Computed values

Within rev-vdW-DF2, solid Cd(C12H28NP2Te2)2 (C12H28NP2Te2 has SMILES CC(C)P(=[Te])(N=P([Te-])(C(C)C)C(C)C)C(C)C) (P-1 phase, molecular solid, 4 formula units in each primitive cell) (remark: this method missed its lab check on differences between like compounds; this functional's sublimation energies depend on the pseudopotentials) is found to have a static sublimation energy without vibrational contributions of 218.0 kJ mol⁻¹, an enthalpy of sublimation at 298 K, estimated as the static sublimation energy minus 2RT of 213.0 kJ mol⁻¹, an energy cost of breaking up the lattice into free molecules without geometry relaxation of 219.5 kJ mol⁻¹ and an intramolecular energy change on going from the crystal conformation to the relaxed gas-phase conformation of -1.5 kJ mol⁻¹.
Within hybrid DFT (HSE06), an In–Fe defect pair (InGa–FeGa) in β-gallium oxide (charge +1, spin 2, on the Ga site with 6 O at a mean 2.00 Å and the Ga site with 6 O at a mean 2.00 Å, about C1 symmetry, nucleus: O with 3 Ga at 1.86 to 2.07 Å and 1 Fe at 2.10 Å, 2.1 Å from the atom with the most spin) (remark: the ground state is unsure) is found to have a smallest-magnitude principal value of the ¹⁷O hyperfine tensor of -8.47 MHz, a principal component of A(¹⁷O) with the second-largest magnitude of -8.72 MHz, a largest-magnitude principal value of the ¹⁷O hyperfine tensor of -22.2 MHz and a core-polarization contribution to the ¹⁷O isotropic hyperfine coupling constant of 3.42 MHz.
Within RPBE//r2SCAN+rVV10, the reaction SiH4(g) + H* → SiH3* + H2(g) (exchange with a surface group; the molecule's Si atom gives one of its own H atoms to the leaving group, and takes the surface's) at a surface Si atom on hydrogen-covered 4H-SiC(0001) (cell cross-section 0.98 nm² parallel to the surface) (remark: not checked against measurements; the path's product lies well above the lowest) is found to have a reaction energy from separated reactants to separated products of 2.18 eV, a reaction energy ΔE, separated reactants → adsorbed products (before desorption) of 2.19 eV and an energy needed to release the adsorbed product into the gas phase of -0.01 eV.
The band of the antisymmetric deformation of CH3 bonded to N (mixed with the umbrella of CH3 bonded to N; 4 modes per cell) at the reacting site after the step SiMe3(NMe2) → SiMe3* + NMe2* on clean h-La2O3(0001) surface (cell covering 1.2 square nanometres) was studied in r2SCAN+rVV10 (remark: such values missed their lab check in r2SCAN+rVV10; the product may have lower forms), where its harmonic band position averaged over modes with intensities as weights equals 1481 1/cm and its ν̃_harm with H replaced by ²H equals 1066 1/cm.
Within PBEsol ΔSCF on r2SCAN geometries, a Ge–Cl defect pair (GeZr–ClO) in monoclinic zirconia (charge -1, on the O site with 3 Zr at 2.05 to 2.16 Å, atom: Ge with 4 O at 1.92 to 2.32 Å and 1 Cl at 2.49 Å, part of the defect) (remark: such values missed their lab check) is found to have a Ge 2p core-level binding energy shift relative to substitutional Ge on the Zr site in charge state 0 of -1.63 eV.
A Pt atom occupying a Mg lattice site (PtMg) in ordered Mg0.25Zn0.75Se [P-43m, #215] (chemically ordered alloy, elemental reservoirs (Δμi = 0 for all species)) was studied in rev-vdW-DF2 with HSE06 band edges (remark: not checked against measurements), where its formation energy ΔEf with the Fermi level at the center of the bandgap equals 4.05 eV and its equilibrium charge state for a mid-gap Fermi level equals 0.00 e.
Lu on Hf's site in HfO2 [Pca21] (charge +1, spin 1, about C1 symmetry, nucleus: Lu with 7 O at 2.13 to 2.39 Å, part of the defect, 2.35 Å from the atom with the most spin) was studied in DD-PBE0 on HSE06 geometries (remark: a lower, rearranged state exists; the electron may be partly the host's own; the isotropic part lacks core polarization), where its isotropic hyperfine constant a_iso of lutetium-175 equals -6.77 MHz and its anisotropic ¹⁷⁵Lu hyperfine constant b (A∥ = a + 2b) equals 3.87 MHz.
Within harmonic transition-state theory on r2SCAN+rVV10//rev-vdW-DF2, the splitting of surface-bound CH3CHCH into surface-bound CH2CHCH and one hydrogen adatom on the nickel/silicon-terminated (010) face of NiSi (b the shortest axis, c the longest) (remark: the same calculation in rev-vdW-DF2 missed its lab check on barriers) is found to have a 200 °C forward rate constant, log10(k/s⁻¹) of 4.2, a 300 °C forward rate constant, log10(k/s⁻¹) of 5.7, a 400 °C forward rate constant, log10(k/s⁻¹) of 6.7 and a log10 kb (s⁻¹ per site, unit coverages) at 300 °C of 3.2.
Fe substituting for Ga at the As-core vacancy-type Frank partial dislocation in GaAs (gallium arsenide) [F-43m, #216] (Burgers vector b = 1/3⟨111⟩, dislocation line ∥ ⟨110⟩, stacking fault plane (111), most stable core found, defect spacing along the line 16.0 Å) was studied in DFT (r2SCAN) (remark: this method missed its lab check in Si; includes the potential of a charged line, which depends on the cell), where its segregation energy to the dislocation with EF at VBM + 0.09 eV, sign chosen so that positive means attraction equals 0.76 eV and its segregation energy to the dislocation with EF at VBM + 0.85 eV, sign chosen so that positive means attraction equals 0.54 eV.
Within DFT (r2SCAN), a Pd atom occupying a Ga lattice site (PdGa) in cubic gallium phosphide (global-minimum configuration found for each charge state) (remark: not checked against measurements) is found to have a relaxation volume ΔV_rel of the -2 charge state, Fermi energy at the valence band edge of -0.6 Å^3, an Ω_rel for q = -2 with EF at the conduction-band minimum of 5.5 Å^3, a sensitivity of the defect formation energy to biaxial tensile strain in the (001) plane, charge state -2, electron chemical potential at the VBM of 4 meV/%, a dE_f/dε for uniaxial stress ∥ [110] (ε > 0 in tension, q = -2, EF = E_VBM, min. over orientations) of -23 meV/% and a formation energy change per unit tensile strain under [110] uniaxial stress, highest value over orientations, q = -2, EF at the valence band maximum of 26 meV/%.
Within DFT (r2SCAN), an ordered alloy formed by replacing 1 out of every 32 Ge atoms with Si in Ge (germanium) [Fd-3m, #227] (Ge31Si (I-43m), uncharged cell, stretched in the [111] direction with all other strains free to relax) is found to have a stored elastic energy at 1% elongation of 1.1 meV atom⁻¹, a stored elastic energy at 2.5% elongation of 6.6 meV atom⁻¹, a stored elastic energy at 5% elongation of 25.4 meV atom⁻¹, a stored elastic energy at 7.5% elongation of 54.4 meV atom⁻¹, a stored elastic energy at 10% elongation of 91.7 meV atom⁻¹ and a stored elastic energy at 12.5% elongation of 135.9 meV atom⁻¹.
Ag2 cluster on Rh(111) (most stable horizontal arrangement) was studied in DFT-PBEsol, where its d_min(Ag-Ag) in the cluster equals 2.77 angstrom, its min. distance to a surface rhodium atom equals 2.70 angstrom, its Σq_Bader over the cluster atoms equals 0.17 e, its cluster-projected net spin moment, Hirshfeld scheme equals 0.0 μ_B and its E_adh, frozen free-cluster reference (positive = bound) equals 3.96 eV.
Within r2SCAN+rVV10, one Cl2 molecule in amorphous GeS2 network (at the bottleneck of one simulation cell, centered 2.29 Å from the nearest atom of the unperturbed glass, shortest guest–host contact Cl···S 2.82 Å) (remark: not checked against measurements; a learned potential made the glass; for the intact gas, which may also react with the glass) is found to have an overall permeation barrier along the optimal minimum-energy path (MEP) through the glass, referenced to the isolated gas species of 1.01 eV, a migration energy Em (deepest site to the peak of the lowest-barrier path across the glass) of 1.58 eV and a change in the permeation barrier due to zero-point motion of 0.03 eV.
Within r2SCAN on r2SCAN+rVV10 geometries, a free-standing (001) film of 6 cation layers cut from polar orthorhombic (Pca21) ZrO2 (polar axis c, 1×2 cell, with 2 × (OH⁻ added on the positive face and H⁺ added on the negative face), doped with 1 Ba for Zr and 1 O vacancy per 53 Å² cell, dopants in the outermost cation layer at the polarization's positive face) (remark: not checked against measurements; includes a lasting rearrangement of the host; sensitive to the arrangement of H) is found to have a change in vacuum-level discontinuity on dopant incorporation (surface with positive polarization charge minus surface with negative polarization charge) of 0.29 eV.
Within harmonic transition-state theory on rev-vdW-DF2, dissociation of adsorbed C2H4 into CH2CH* and H* on Al-terminated NiAl(100) (remark: this method missed its lab check on barriers) is found to have a 200 °C forward rate constant, log10(k/s⁻¹) of 0.5, a 300 °C forward rate constant, log10(k/s⁻¹) of 2.7, a 400 °C forward rate constant, log10(k/s⁻¹) of 4.2, a log10 kb (s⁻¹ per site, unit coverages) at 300 °C of 2.7 and a log10 of the reactive sticking coefficient at 300 °C of 0.0.
An H atom (of a hydroxyl; nearest O at 0.972 and 2.08 Å; its O has In at 2.17 Å (which has 6 O), In at 2.40 Å (5 O), In at 2.47 Å (6 O)) at an O vacancy holding two H (charge +2; as one H on metal and a hydroxyl; the missing O was bonded to 2 In and 1 Ga; nearest metals Ga at 1.8 Å, In at 2.3 Å, In at 2.9 Å, In at 3.7 Å and Ga at 3.7 Å) in a-InGaO (In:Ga = 1:1) was studied in DFT (r2SCAN) (remark: such values missed their lab check, which had only other elements; a learned potential made the glass), where its ²H quadrupole coupling constant C_Q equals 0.277 MHz and its quadrupolar asymmetry equals 0.03.
The band of the symmetric N-H stretch of hydrogen-bonded NH2 bonded to Si (one mode per cell) at the reacting site after the step N-H* + Hf(NMe2)4 → N-Hf(NMe2)3* + HNMe2 on Si3N4 (amorphous, surface NH2: 4.3 nm⁻², surface NH: 4.3 nm⁻²) (cell covering 1.2 square nanometres) was studied in r2SCAN+rVV10 (remark: one small patch, and a learned potential made the glass; the product may have lower forms), where its d_avg of the bonds involved in the stretching mode equals 1.009 angstrom, its bond-parallel Cartesian force constant k∥ between the two bonded atoms equals 42.5 eV/Å² and its HB length (H...N) equals 2.17 angstrom.
A Ga atom (bonded to 4 O; 2.69 Å from the defect) at interstitial H (charge -1; as a hydroxyl; nearest metals Ga at 2.3 Å, Ga at 2.4 Å, Ga at 2.6 Å, Ga at 2.7 Å and Ga at 2.8 Å) in amorphous In-Ga-Zn oxide (In:Ga:Zn = 1:4:1) was studied in LAK on r2SCAN geometries (remark: such values missed their lab check; a learned potential made the glass; metals trap two of the electrons, and in HSE06 such forms are almost never as stable as charge +1; includes a lasting rearrangement of the glass), where its ⁷¹Ga NMR quadrupolar coupling parameter C_Q equals 18.5 MHz.
Ir(EtCp)(cod) adsorbed on Ir(111) precovered with 3.7 CO per nm² (1.61 nm² cell, cod: 1,5-cyclooctadiene) was studied in r2SCAN+rVV10//rev-vdW-DF2 (remark: the same calculation in rev-vdW-DF2 missed its lab check on clean surfaces), where its adsorption energy (negative values indicate binding) equals -1.81 eV.
Within PBEsol ΔSCF on r2SCAN+rVV10 geometries, a surface Ni atom (bonded to 9 Ni, and to C and Mo of the adsorbate; 0.1 Å above the adsorbate-free surface's top heavy atom; one of 2 alike) beside reacted Mo(CO)6 (split into C5MoO5 (on Ni) and CO (on Ni)) on bare Ni(111) slab (surface coverage 1.20 nm⁻²) (remark: its lab check passed, but had no case like this; its calibration, in a metal, may not carry over; other products may be lower; about the mean of a spin-split line) is found to have a Ni 2p3/2 BE (vs. EF, one-point calibration to experiment) of 851.88 eV.
Within DD-PBE0 on r2SCAN geometries, Ni interstitial in a-Nb2O5 (charge state +3, EF at midgap, averaged over the lowest-energy site of each cell) (remark: not checked against measurements; a learned potential made the glass) is found to have a solution energy referenced to the isolated Ni atom of -5.08 eV.
the reactant complex of the gas-phase ligand exchange Co(tmeda)Cl2 + AlH(CH3)2 → CoH(tmeda)Cl + Al(CH3)2Cl (quartet; tmeda: tetramethylethylenediamine) was studied in ωB97X-D3(BJ), where its molar entropy at 298 K and 1 bar referenced to the isolated reactants equals -180.6 J/(mol K), its sum of Hirshfeld charges on the atoms of the first reactant equals 0.32 e and its sum of atomic spin populations over the first reactant equals 2.99.
Within r2SCAN+rVV10, zinc blende AlN with In on 8.33% of the cation sites and La on 8.33% of the cation sites (stress-free, one quasi-random Al40In4La4N48 cell) is found to have an effective CN of Al of 4.0, a mean interatomic distance from Al to its bonded neighbors of 1.908 angstrom, an effective CN of La of 4.0, a mean interatomic distance from La to its bonded neighbors of 2.310 angstrom, an effective CN of In of 4.0 and a mean interatomic distance from In to its bonded neighbors of 2.136 angstrom.
the surface reaction (CH3)2NNH2_ads → CH3N(CH2)NH2_ads + H_ads on Mo(110) with 2.9 × 10¹⁴ cm⁻² of preadsorbed (CH3)3CN (1.75 nm² of surface per periodic cell) was studied in harmonic transition-state theory on optB88-vdW//rev-vdW-DF2 (remark: the same calculation in rev-vdW-DF2 missed its lab check on clean surfaces' barriers; may be too fast, as any rise to the separated fragments isn't counted), where its 200 °C forward rate constant, log10(k/s⁻¹) equals 7.3, its 300 °C forward rate constant, log10(k/s⁻¹) equals 8.0 and its 400 °C forward rate constant, log10(k/s⁻¹) equals 8.6.